Q: What does optB88-vdW//rev-vdW-DF2 give for the reaction NH3* → NH2* + H* on Ir(111) precovered with 1.2 (EtCp) per nm² (1.61 nm² cell) (remark: the same calculation in rev-vdW-DF2 missed its lab check on clean surfaces' barriers; the clean surface's cell may differ in width)?
A: The change in transition-state energy from the clean surface, with both energies relative to the gas is 0.14 eV.